First-principles data

r²SCAN+rVV10 predicts that TlGeCl2F in P2_1/m has a ⟨V_Bader⟩(Tl) of 31.5 Å^3, a ⟨V_Bader⟩(Ge) of 20.3 Å^3, a ⟨V_Bader⟩(Cl) of 30.9 Å^3 and a ⟨V_Bader⟩(F) of 18.0 Å^3.

r²SCAN+rVV10 shifted to the HSE06 gap gives Cs2NiVS4 in C2/c a calculated blueshift of the absorption onset from the bandgap of 0.01 eV, a photon energy hν at the 10 per micron onset of direct absorption of 3.01 eV, a 589 nm absorption coefficient due to k-conserving transitions of 0.00 per μm and an ideal solar cell efficiency η (thickness L = 0.5 μm, direct absorption) of 14.2 %.